Calculated properties

a Ga vacancy near the interface of Al2O3 on As-terminated In0.5Ga0.5As(001), 2.4 Å into the In0.5Ga0.5As from interface 1, the upper As-terminated (001) face of In0.5Ga0.5As against Al2O3, at a site bonded to 4 As by DFT (r2SCAN) (remark: one site in one model; one charge is only metastable; includes a wider rearrangement of the stack; not converged with the cell's size; the same calculation in HSE06 missed its lab check) => thermodynamic charge transition level ε(-1/-3) referenced to the In0.5Ga0.5As valence band maximum 0.52 eV